{"compound": "Cs2Rb2HgSb2", "space_group": "R-3m", "method": "r2SCAN", "V/N [Å3/atom]": 53.0}
{"compound": "Sn3PtS8", "space_group": "P-3m1", "method": "LDA", "remark": "doubtful: it includes the strain energy of another functional's geometry", "E_f [eV atom⁻¹]": -0.52}
{"compound": "trigonal KCdCrBr6", "space_group": "No. 149", "system": "(0001) in-plane biaxial strain of +1%, no out-of-plane cell relaxation", "method": "PBEsol", "magnetic moment per atom [Bohr magnetons per atom]": 0.33}
{"compound": "rhombohedral ordered PbS0.25Te0.75", "space_group": "No. 166", "system": "biaxially strained by -3% in the (0001) plane", "method": "r2SCAN", "remark": "doubtful: the gap is so narrow that the bands may be inverted", "electron band mass [mₑ]": 0.16}